compound; space group; functional; result
orthorhombic ZrMo3B2C2; Amm2, No. 38; r2SCAN; "mean Bader charge on zirconium atoms 1.90 e; mean Bader charge on molybdenum atoms 1.02 e; mean Bader charge on boron atoms -0.79 e; mean Bader charge on carbon atoms -1.69 e"
orthorhombic Pt3Sn2Bi; Cmcm, No. 63; r2SCAN; "mean Bader charge on platinum atoms -0.84 e; mean Bader charge on tin atoms 0.92 e; mean Bader charge on bismuth atoms 0.68 e"
tetragonal BaIrSi; P4/nmm, No. 129; r²SCAN+rVV10; "mean Bader charge on barium atoms 0.99 e; mean Bader charge on iridium atoms -1.53 e; mean Bader charge on silicon atoms 0.54 e"
orthorhombic Pd8SnGe2; Immm, No. 71; r2SCAN; "mean Bader charge on palladium atoms -0.23 e; mean Bader charge on tin atoms 0.87 e; mean Bader charge on germanium atoms 0.47 e"
monoclinic CoNi5Rh4; C2/m, No. 12; r2SCAN; "mean Bader charge on cobalt atoms 0.39 e; mean Bader charge on nickel atoms 0.13 e; mean Bader charge on rhodium atoms -0.26 e"
Mg3Ag4Ga; I4/mmm; r2SCAN; "mean Bader charge on magnesium atoms 1.57 e; mean Bader charge on silver atoms -1.17 e; mean Bader charge on gallium atoms -0.04 e"
orthorhombic Pb3TiO6; Cmc21, No. 36; r2SCAN; "mean Bader charge on lead atoms 1.64 e; mean Bader charge on titanium atoms 2.17 e; mean Bader charge on oxygen atoms -1.18 e"
monoclinic GeOSe; Cc, No. 9; r2SCAN; "mean Bader charge on germanium atoms 1.77 e; mean Bader charge on oxygen atoms -1.24 e; mean Bader charge on selenium atoms -0.53 e"
tetragonal Mn2CrGa; P4/mmm, No. 123; r2SCAN; "mean Bader charge on manganese atoms 0.15 e; mean Bader charge on chromium atoms 0.23 e; mean Bader charge on gallium atoms -0.54 e"
tetragonal Nb5Mo4Pd; P4/mmm, No. 123; r2SCAN; "mean Bader charge on niobium atoms 0.69 e; mean Bader charge on molybdenum atoms -0.58 e; mean Bader charge on palladium atoms -1.15 e"
hexagonal YAu2Al; P63/mmc, No. 194; r2SCAN; "mean Bader charge on yttrium atoms 1.83 e; mean Bader charge on gold atoms -1.66 e; mean Bader charge on aluminum atoms 1.49 e"
monoclinic K3Sm2DyS6; C2/m, No. 12; r²SCAN+rVV10; "mean Bader charge on potassium atoms 0.80 e; mean Bader charge on samarium atoms 1.95 e; mean Bader charge on dysprosium atoms 1.97 e; mean Bader charge on sulfur atoms -1.38 e"
cubic CoRhGaAl; F-43m, No. 216; r2SCAN; "mean Bader charge on cobalt atoms -0.60 e; mean Bader charge on rhodium atoms -1.83 e; mean Bader charge on gallium atoms 0.42 e; mean Bader charge on aluminum atoms 2.00 e"
Ag5Si2Te7; C2; r²SCAN+rVV10; "mean Bader charge on silver atoms 0.14 e; mean Bader charge on silicon atoms 0.85 e; mean Bader charge on tellurium atoms -0.35 e"
monoclinic Ni(NH3)6(I3)2; C2/c, No. 15; r²SCAN+U+rVV10; "mean Bader charge on nickel atoms 1.24 e; mean Bader charge on nitrogen atoms -1.14 e; mean Bader charge on hydrogen atoms 0.40 e; mean Bader charge on iodine atoms -0.26 e"
tetragonal V2Co9Zn; P4/mmm, No. 123; r2SCAN; "mean Bader charge on vanadium atoms 1.08 e; mean Bader charge on cobalt atoms -0.25 e; mean Bader charge on zinc atoms 0.11 e"
rhombohedral Tl2CaPbI6; R3, No. 146; r²SCAN+rVV10; "mean Bader charge on thallium atoms 0.63 e; mean Bader charge on calcium atoms 1.52 e; mean Bader charge on lead atoms 1.05 e; mean Bader charge on iodine atoms -0.64 e"
hexagonal CeNiAs; P-6m2, No. 187; r2SCAN; "mean Bader charge on cerium atoms 1.54 e; mean Bader charge on nickel atoms -0.45 e; mean Bader charge on arsenic atoms -1.09 e"
orthorhombic K2Al2Si3S10; Fdd2, No. 43; r²SCAN+rVV10; "mean Bader charge on potassium atoms 0.87 e; mean Bader charge on aluminum atoms 2.34 e; mean Bader charge on silicon atoms 2.70 e; mean Bader charge on sulfur atoms -1.45 e"
cubic Ba2PtZrO6; Fm-3m, No. 225; r2SCAN; "mean Bader charge on barium atoms 1.58 e; mean Bader charge on platinum atoms 1.65 e; mean Bader charge on zirconium atoms 2.59 e; mean Bader charge on oxygen atoms -1.23 e"
Sr2Pd2Ag; C2/c; r2SCAN; "mean Bader charge on strontium atoms 1.32 e; mean Bader charge on palladium atoms -1.00 e; mean Bader charge on silver atoms -0.64 e"
trigonal CsPaH2F8; P-3, No. 147; r2SCAN; "mean Bader charge on cesium atoms 0.95 e; mean Bader charge on protactinium atoms 3.27 e; mean Bader charge on hydrogen atoms 0.76 e; mean Bader charge on fluorine atoms -0.72 e"
La3Ni6Sb5; Pmmn; r2SCAN; "mean Bader charge on lanthanum atoms 1.51 e; mean Bader charge on nickel atoms -0.33 e; mean Bader charge on antimony atoms -0.51 e"
tetragonal Nb2NiPd; P4/mmm, No. 123; r2SCAN; "mean Bader charge on niobium atoms 0.84 e; mean Bader charge on nickel atoms -0.81 e; mean Bader charge on palladium atoms -0.87 e"
monoclinic Ca2MgPuO6; P21/c, No. 14; r²SCAN+U; "mean Bader charge on calcium atoms 1.60 e; mean Bader charge on magnesium atoms 1.76 e; mean Bader charge on plutonium atoms 2.62 e; mean Bader charge on oxygen atoms -1.26 e"
tetragonal ScMg3Au12; P4/mmm, No. 123; r2SCAN; "mean Bader charge on scandium atoms 1.75 e; mean Bader charge on magnesium atoms 1.65 e; mean Bader charge on gold atoms -0.56 e"
orthorhombic Cu4AgAl3; Pmma, No. 51; r2SCAN; "mean Bader charge on copper atoms -0.83 e; mean Bader charge on silver atoms -0.55 e; mean Bader charge on aluminum atoms 1.28 e"
orthorhombic Mg5WRh6; Immm, No. 71; r2SCAN; "mean Bader charge on magnesium atoms 1.59 e; mean Bader charge on tungsten atoms 0.93 e; mean Bader charge on rhodium atoms -1.48 e"
tetragonal CrPd12In3; P4/mmm, No. 123; r2SCAN; "mean Bader charge on chromium atoms 1.04 e; mean Bader charge on palladium atoms -0.30 e; mean Bader charge on indium atoms 0.85 e"
trigonal RbNaGe2As2; P3m1, No. 156; r²SCAN+rVV10; "mean Bader charge on rubidium atoms 0.71 e; mean Bader charge on sodium atoms 0.83 e; mean Bader charge on germanium atoms 0.02 e; mean Bader charge on arsenic atoms -0.79 e"
hexagonal La4Zn3Si5; P-6m2, No. 187; r2SCAN; "mean Bader charge on lanthanum atoms 1.46 e; mean Bader charge on zinc atoms -0.40 e; mean Bader charge on silicon atoms -0.92 e"
tetragonal YScRuRh; P4mm, No. 99; r2SCAN; "mean Bader charge on yttrium atoms 1.52 e; mean Bader charge on scandium atoms 1.54 e; mean Bader charge on ruthenium atoms -1.57 e; mean Bader charge on rhodium atoms -1.49 e"